Na2LiMnCl6 (P1, no. 1)
functional: r2SCAN+U
magnetic polarization J: 0.21 T

Mo2FeCo3 (P63/mmc)
functional: r2SCAN
magnetic polarization J: 1.22 T
P(EF): -37 %

Magnéli phase V5O9
functional: r2SCAN+U
magnetic polarization J: 0.58 T
P(EF): 100 %

HfTa4Fe5 (P4/mmm, no. 123)
functional: r2SCAN
magnetic polarization J: 0.33 T
P(EF): 67 %

Ca2FeIrO6 (C2/m)
functional: r2SCAN+U
magnetic polarization J: 0.71 T
P(EF): -100 %

CuMnSn2Te5 (Cmc21, no. 36)
functional: r2SCAN+rVV10
magnetic polarization J: 0.14 T
P(EF): 35 %

Na3Pu2HfSe6 (C2/m, no. 12)
functional: r2SCAN+rVV10
magnetic polarization J: 0.43 T
P(EF): 100 %

K4NpO2(SO4)2Cl (P2/c, no. 13)
functional: r2SCAN
magnetic polarization J: 0.073 T

LiPuOTe (P4/nmm, no. 129)
functional: r2SCAN
magnetic polarization J: 0.71 T

Na6Hg3F14 (P3, no. 143)
functional: r2SCAN
magnetic polarization J: 0.067 T

TiV2Ru (F-43m, no. 216)
functional: r2SCAN
magnetic polarization J: 0.33 T
P(EF): -54 %

NiIrB (Fdd2, no. 43)
functional: r2SCAN
magnetic polarization J: 0.12 T
P(EF): -30 %